| Crystal | Symmetry | Case | Method | Remark | Result | observed |
|---|---|---|---|---|---|---|
| Mo2SSe2Te | No. 156 | P3m1 order with 31% unlike pairs | r2SCAN+D3(BJ) | - | a-axis length 3.322 Å; c-axis length 13.13 Å; ρ 6.744 g/cm^3; average distance from each atom to its closest neighbor 2.523 Å | - |
| TiPt2NiSi4 | No. 6 | +0.8% biaxial strain in the (010) plane | PBE | - | a-axis length 5.571 Å; cell parameter along the b axis 3.467 Å; c-axis length 6.186 Å; ρ 8.464 g/cm^3; average distance from each atom to its closest neighbor 2.426 Å; shortest Ni nearest-neighbour distance 2.369 Å | - |
| ZrTa2TiSi4 | No. 25 | -1.5% uniaxial strain along [010] | PBE | - | a-axis length 3.683 Å; cell parameter along the b axis 7.516 Å; c-axis length 4.661 Å; ρ 7.896 g/cm^3; average distance from each atom to its closest neighbor 2.623 Å; shortest Zr nearest-neighbour distance 2.663 Å | - |
| iron(III) antimonate | No. 65 | - | r2SCAN | - | a-axis length 6.454 Å; cell parameter along the b axis 6.696 Å; c-axis length 3.084 Å; ρ 6.022 g/cm^3; average distance from each atom to its closest neighbor 1.983 Å; shortest Sb nearest-neighbour distance 1.961 Å | FeSbO4 (rutile, P42/mnm): density = 6 g/cm³ (powder) |
| SnWN2Se2 | No. 99 | - | PBE+D3(BJ) | - | a-axis length 3.784 Å; c-axis length 7.555 Å; ρ 7.499 g/cm^3; average distance from each atom to its closest neighbor 2.263 Å | - |
| WNbS2Se2 | No. 156 | -1.5% biaxial strain in the (0001) plane | PBE+D3(BJ) | - | a-axis length 3.237 Å; c-axis length 12.40 Å; ρ 7.359 g/cm^3; average distance from each atom to its closest neighbor 2.468 Å; shortest S nearest-neighbour distance 2.414 Å; maximum first-shell bond length around sulfur 2.435 Å | - |
| PbBi2RuO6 | No. 25 | at 4 GPa | r2SCAN | - | a-axis length 3.922 Å; cell parameter along the b axis 7.142 Å; c-axis length 5.463 Å; ρ 8.924 g/cm^3; average distance from each atom to its closest neighbor 2.059 Å; shortest Ru nearest-neighbour distance 1.814 Å | - |
| AlTiGeN | P-6m2 | -3% biaxial strain in the (0001) plane | rev-vdW-DF2 | - | a-axis length 2.977 Å; c-axis length 16.30 Å; ρ 4.288 g/cm^3; average distance from each atom to its closest neighbor 2.363 Å; shortest Al nearest-neighbour distance 2.797 Å; maximum first-shell bond length around aluminum 2.977 Å | - |
| LiAg3H4F8 | R-3m | - | PBEsol | - | a-axis length 7.089 Å; c-axis length 13.63 Å; ρ 4.085 g/cm^3; average distance from each atom to its closest neighbor 1.431 Å; shortest H nearest-neighbour distance 1.131 Å; maximum first-shell bond length around hydrogen 1.150 Å | - |
| Sn4Se5S3 | Cm | +1% biaxial strain in the (010) plane | r2SCAN | - | a-axis length 13.26 Å; cell parameter along the b axis 7.498 Å; c-axis length 7.770 Å; ρ 5.086 g/cm^3; average distance from each atom to its closest neighbor 2.647 Å; shortest S nearest-neighbour distance 2.590 Å | - |
| bismuth(III) telluride | - | sheet | PBEsol | - | a-axis length 4.337 Å; average distance from each atom to its closest neighbor 3.076 Å; vertical distance between the top and bottom atoms 7.505 Å; shortest Bi nearest-neighbour distance 3.039 Å; maximum first-shell bond length around bismuth 3.224 Å | - |
| HfTi6C7 | No. 166 | - | PBE | - | a-axis length 3.103 Å; c-axis length 53.04 Å; ρ 6.191 g/cm^3; average distance from each atom to its closest neighbor 2.186 Å; shortest Ti nearest-neighbour distance 2.180 Å; maximum first-shell bond length around titanium 2.181 Å | - |
| PdIr | No. 166 | -1.2% biaxial strain in the (0001) plane | PBEsol | - | a-axis length 2.692 Å; c-axis length 26.85 Å; ρ 17.66 g/cm^3; average distance from each atom to its closest neighbor 2.675 Å; shortest Pd nearest-neighbour distance 2.692 Å; maximum first-shell bond length around palladium 2.769 Å | - |
| InAlPAs | No. 25 | at 1 GPa | PBE | - | a-axis length 4.087 Å; cell parameter along the b axis 4.117 Å; c-axis length 5.815 Å; ρ 4.204 g/cm^3; average distance from each atom to its closest neighbor 2.463 Å; shortest Al nearest-neighbour distance 2.409 Å | - |
| CrNbN2 | No. 123 | - | PBEsol | - | a-axis length 3.025 Å; c-axis length 4.219 Å; ρ 7.436 g/cm^3; average distance from each atom to its closest neighbor 2.110 Å | - |
| AuO2 | Cmcm | +1.5% biaxial strain in the (001) plane | PBE+D3(BJ) | doubtful | a-axis length 3.129 Å; cell parameter along the b axis 10.76 Å; c-axis length 4.943 Å; average distance from each atom to its closest neighbor 2.028 Å; shortest Au nearest-neighbour distance 2.027 Å; maximum first-shell bond length around gold 2.031 Å | - |